formula; symmetry; theory; reflectance at 450 nm [%]; reflectance at 550 nm [%]; reflectance at 633 nm [%]; reflectance at 650 nm [%]
InCd₂Au₂CuY₃; Amm2, no. 38; r2SCAN; 49; 55; 60; 59
V₃Ta₂B₂; C2/m, no. 12; r2SCAN; 51; 51; 53; 53
Sc3Ga2; I4/mcm; r2SCAN; 47; 51; 56; 57
InAuPr; P6̄2m, no. 189; r2SCAN; 52; 51; 56; 56